First-principles data

crystal; symmetry; functional; result
PuOCl; R-3m; r2SCAN+rVV10; modulus of the Pu atomic spin moment with SO coupling 4.17 μB
Ba2InCmTe5; #36; r2SCAN+rVV10; Cm spin moment magnitude (with SOC) 6.65 μB
Cm5Tc2O12; #12; r2SCAN; "Cm spin moment magnitude (with SOC) 6.16 μB; modulus of the Tc atomic spin moment with SO coupling 0.96 μB"
FrCoF6; #2; r2SCAN+U; modulus of the Co atomic spin moment with SO coupling 1.55 μB